Simulation summary

At the HSE06 level, NiCu3 (space group Pm-3m) shows a formation energy of 0.07 eV per atom.
At the RPA@r2SCAN level, BaPtAl2 (space group R-3m) shows a formation energy of -0.74 eV per atom.
At the PBEsol level, Hf3ZrO8 (space group P2/m) shows a formation energy of -3.60 eV per atom.
According to AM05, TaNbPd3 (space group Cmcm) (remark: doubtful: it includes the strain energy of another functional's geometry) has a formation energy of -0.34 eV per atom.
At the r2SCAN level, CdHgZn2Se4 (space group Amm2) shows a formation energy of -0.66 eV per atom.
According to r2SCAN, Hf2PdAg (space group P4/mmm) has a formation energy of -0.25 eV per atom.
At the HSE06 level, Ag3In2GaTe6 (space group C2) shows a formation energy of -0.40 eV per atom.
According to MACE-MPA-0 (machine-learned potential), BaPdO3 (space group C2/m) has a formation energy of -1.55 eV per atom.
According to PET-OMAD-S (machine-learned potential), PbHgS2 (space group P-3m1) has a formation energy of -0.25 eV per atom.
According to HSE06, WAl (space group P4/nmm) (remark: doubtful: it includes the strain energy of another functional's geometry) has a formation energy of -0.11 eV per atom.
According to rMS-RPBEl, YTiPO (space group P4/nmm) (remark: doubtful: it includes the strain energy of another functional's geometry) has a formation energy of -2.08 eV per atom.
At the RPA@r2SCAN level, Zr2RuSi2 (space group Immm) shows a formation energy of -0.89 eV per atom.
According to PBEsol, AgInI4 (space group I-4) has a formation energy of -0.60 eV per atom.
At the SG4 level, PbSn3Te3Se (space group Amm2) shows a formation energy of -0.35 eV per atom.
At the PBEsol level, AuAgCu (space group Imm2) shows a formation energy of 0.00 eV per atom.
At the PET-OMat-S (machine-learned potential) level, La2Rh2AlSi (space group P4mm) shows a formation energy of -0.85 eV per atom.
At the MS2 level, Al3PAs2 (space group Imm2) (remark: doubtful: it includes the strain energy of another functional's geometry) shows a formation energy of -0.65 eV per atom.
At the HSE06 level, Hf2PdH2 (space group I4/mmm) shows a formation energy of -0.59 eV per atom.
At the OFR2 level, Y2AlSi2 (space group Immm) shows a formation energy of -0.77 eV per atom.
At the MACE-MPA-0 (machine-learned potential) level, MgSi4 (space group I4/m) shows a formation energy of 0.28 eV per atom.
According to HSE06, CrZnAl2 (space group I-4m2) (remark: doubtful: a missing or small moment may come from starting with too little spin, or none) has a formation energy of 0.14 eV per atom.
At the r2SCAN level, Ga4P2AsSb (space group I-4) shows a formation energy of -0.40 eV per atom.
At the LDA level, half-Heusler ScPdBi (space group F-43m) shows a formation energy of -0.91 eV per atom.
According to r2SCAN, TaAg2In (space group P4mm) has a formation energy of 0.13 eV per atom.
According to r2SCAN+D3(BJ), Br3F (space group Cmc21) has a formation energy of -0.49 eV per atom.
According to r2SCAN+rVV10, Sn4CdSeTe4 (space group R3m) has a formation energy of -0.33 eV per atom.
According to LDA, ZnY2 (space group P4/mmm) has a formation energy of -0.24 eV per atom.
At the PBEsol level, K2CaTa2O7 (space group I4/mmm) shows a formation energy of -2.78 eV per atom.
At the PBEsol level, Cd2Mg5S7 (space group R3m) shows a formation energy of -1.20 eV per atom.
According to r2SCAN+rVV10, HfPdNi (space group I4mm) has a formation energy of -0.57 eV per atom.
At the r2SCAN+rVV10 level, CsRbTeF6 (space group P3) (remark: doubtful: it includes the strain energy of another functional's geometry) shows a formation energy of -2.73 eV per atom.
At the HSE06 level, AgGaSeTe (space group Cc) shows a formation energy of -0.48 eV per atom.